CaLaNiCu in Amm2, #38, under uniaxial strain of -3% in the [001] direction; HSEsol; volume 22.6 Å³/atom